DFT-PBEsol predicts that SrInClBr₂ in P2₁/m, monoclinic ((001) biaxial strain, ε = -2.4%) has a static dielectric constant of 12.

DFT-r2SCAN predicts that InGaAl₂Sb₃As in Cm, monoclinic (remark: doubtful) has a static dielectric constant of 14.

DFT-PBEsol predicts that MgCaGe2P4 in I-4 (remark: doubtful) has a static dielectric constant of 17.

DFT-PBEsol predicts that tetragonal yttrium oxide fluoride (under +1.5% shear between [110] and [001]) (remark: doubtful: the differences between the cells may be largely numerical noise or rounding) has a static dielectric constant of 15.

DFT-PBEsol gives ScTaO4 in C2/c a static dielectric constant of 28.

DFT-r2SCAN predicts that Sc₂O₃ (scandium(III) oxide) in P4̄2₁c, tetragonal has a static dielectric constant of 11. As measured, Sc2O3 (phase not stated) has a static permittivity of 14 (single crystal, 298 K, 50 Hz to 50 kHz).

DFT-r2SCAN gives KRbAsOF₅ in Imm2, orthorhombic a static dielectric constant of 5.

DFT (LDA) predicts that La₂Se₃ (lanthanum sesquiselenide) in P3̄m1, trigonal has a static dielectric constant of 20.